Computed values

Compound & Case & Functional & E$_{vac}$ − E$_{VBM}$ [eV] \\
\hline
Al2NCl & sheet & PBE & 5.4 \\